a bilayer of α-In2Se3-type In2Te3 (fourfold side down) on α-In2Se3-type In2Te3 (fourfold side up) in AcBbA AbBcA stacking, sites lettered from the bottom, anions in capitals / LDA (remark: not checked against measurements; a layer's own planes slip at some shifts, so it may keep its form only by symmetry) / relative energy (AcBbA BcCaB stacking taken as zero): 108.93 meV per unit cell / van der Waals gap (distance between facing atomic planes): 4.080 Å